Simulation summary

- (010)-oriented AlSb surface (space group Cm, monoclinic), thickness t = 6.4 Å: WC work function φ 3.91 eV; vs experiment: AlSb (zincblende, F-43m): work function 4.86 eV
- (100)-oriented Au2Pd8Te surface (space group C2/m, monoclinic), thickness t = 20.6 Å: r²SCAN work function φ 5.07 eV
- (010)-oriented Zr5ScN6 surface (space group C2/m, monoclinic), thickness t = 14.5 Å: r²SCAN work function φ 2.55 eV
- RuPtP (space group F-43m), (110) surface, 11.8 Å film: LDA work function φ 5.20 eV